Calculated properties

layered hexagonal AlN alloyed with Be and Ge (4.17% and 4.17% of the cation sublattice, respectively), flat layers imposed, zero stress, one Al44Be2Ge2N48 special quasirandom structure (SQS) by r²SCAN+rVV10 => average Bader charge of Al 2.53 e, average Bader charge of Be 1.75 e, average Bader charge of Ge 2.17 e, average Bader charge of N -2.48 e
polar orthorhombic (Pca21) ZrO2 with Al on 12.5% of the cation sites and compensating vacancies on 3.12% of the O sites, (001) film at +2% biaxial strain, one quasi-random Zr28Al4O62 cell by r²SCAN+rVV10 (remark: the polar phase is strongly distorted; a more distorted form of the stress-free polar phase is lower) => average Bader charge of Al 2.58 e, average Bader charge of Zr 2.68 e, average Bader charge of O -1.38 e
polar orthorhombic (Pca21) Hf0.5Zr0.5O2 with Al on 6.25% of the cation sites and H on 3.12% of the anion sites, stress-free, one quasi-random Hf15Zr15Al2O62H2 cell by r²SCAN+rVV10 => average Bader charge of Al 2.59 e, average Bader charge of Hf 2.72 e, average Bader charge of Zr 2.68 e, average Bader charge of O -1.37 e, average Bader charge of H -0.63 e
wurtzite AlN alloyed with B and Y at 8.33% and 8.33% of the cation sites, respectively, zero stress, one Al40B4Y4N48 special quasirandom structure (SQS) by r²SCAN+rVV10 => average Bader charge of Al 2.50 e